Simulation summary

Within PET-MAD-S 1.6 (machine-learned potential), VNbC (Cmmm, #65) is found to have a frequency of the lowest Γ-point optical mode (negative values denote imaginary frequencies) of -109.8 cm⁻¹.